Calculated properties

Q: What does DD-RSH-CAM give for a rhenium substitutional on gallium (Re_{Ga}) in ordered Ga0.25Al0.75P (P-43m) (alloy with ordered site occupancies)?
A: The distance from the Re atom to its nearest neighbour, P (charge +2) is 2.31 Å, the displacement of the Re atom from the lattice site (charge +2) is 0.02 Å, the distance from the Re atom to its nearest neighbour, P (charge +1) is 2.31 Å, the displacement of the Re atom from the lattice site (charge +1) is 0.01 Å, the distance from the Re atom to its nearest neighbour, P (charge 0) is 2.31 Å and the displacement of the Re atom from the lattice site (charge 0) is 0.00 Å.

Q: What does RPBE//r2SCAN+rVV10 give for the reaction O-H* + Nb(OEt)5 → O-Nb(OEt)4* + EtOH (first ligand exchange) on hydroxylated Al2O3(0001) of the α phase, with 15.3 bridging OH groups per nm² (slab area 1.37 nm² per cell) (remark: r2SCAN+rVV10 missed its lab check on barriers)?
A: The activation barrier (from the adsorbed state) is 0.43 eV, the transition-state energy (relative to the separated reactants) is 1.17 eV and the reverse barrier (from the adsorbed products) is 0.61 eV.

Task: estimate the optB86b-vdW on r2SCAN geometries result for an interstitial indium atom (In_{i}) in titanium silicon carbide (P63/mmc) (remark: not checked against measurements; it pushes an atom of Si off its site).
Answer: solution energy (against bulk In) 2.08 eV

Q: What does r2SCAN-D4//ωB97X-D3(BJ) give for gas-phase abstraction from Zn(CH3)2 by atomic chlorine to form Zn(CH2)(CH3) and HCl?
A: The reaction enthalpy at 298 K is -27.0 kJ/mol.

Task: estimate the RPBE on r2SCAN geometries result for a hafnium substitutional on nickel (Hf_{Ni}) in trinickel silicide (Pm-3m) (remark: not checked against measurements).
Answer: solution energy (against bulk Hf and bulk Ni) 0.59 eV

Q: What does r2SCAN give for C on O's site in MgO (Fm-3m) (charge +4, C3v symmetry)?
A: The mean distance from C to 3 O neighbours (for the defect's C) is 1.467 Å and the net spin moment is 0 μB.

Q: What does LAK on r2SCAN geometries give for an O atom (bonded to 4 In; 3.41 Å from the defect) at an O vacancy with one H 2.6 Å away (charge -1; as H on metal; the missing O was bonded to 3 In; the metals nearest to the vacant site are In at 1.6 Å, In at 2.2 Å, In at 2.5 Å, In at 2.8 Å and Ga at 3.0 Å) in amorphous indium gallium oxide with an atomic In:Ga ratio of 3:1 (remark: such values missed their lab check; a learned potential made the glass; it may ionize in a larger cell; metals trap two of the electrons, and in HSE06 such forms are almost never as stable as charge +1)?
A: The quadrupole coupling C_Q of ¹⁷O is -1.33 MHz.

Task: estimate the PBEsol ΔSCF on r2SCAN+rVV10 geometries result for a C atom (in C5MoO5; bonded to O and Mo, and to 2 Co of the surface) of the adsorbed product of the step Mo(CO)6 → Mo(CO)5* + CO* on clean (0001) surface of cobalt (coverage = 1.19/nm2) (remark: not checked against measurements; the product may have lower forms).
Answer: core-level C 1s binding-energy shift (relative to C bonded to O and Mo in gaseous hexacarbonylmolybdenum, after adding the adsorbate-free surface's work function) -2.67 eV